DFT results

harmonic transition-state theory on optB88-vdW//rev-vdW-DF2 run on decomposition of adsorbed Ir(cyclo[CCHCHCHCH])(C2H4)2 to adsorbed Ir(C2H4)2 and adsorbed cyclo[CCHCHCHCH] on the Al/Ir termination of IrAl(110) (remark: the same calculation in rev-vdW-DF2 missed its lab check on barriers) finished: log10 of the forward rate coefficient in s⁻¹ at 200 °C = 7.3, log10 of the forward rate coefficient in s⁻¹ at 300 °C = 8.5, log10 of the forward rate coefficient in s⁻¹ at 400 °C = 9.3, log₁₀(k_−1/s⁻¹), reverse step, per site with θ = 1 for each reacting adsorbate, T = 300 °C = 9.0